Compound, System, Method, Shortest N_ads–Ge_surf bond distance [Å], Largest change in d(C–N) from the free to the adsorbed molecule [Å]
"pyridine adsorbed on bare Ge(100), with buckled dimers (p(2×2))", molecularly adsorbed at 0.78 per nm², r2SCAN+rVV10, 2.04, 0.011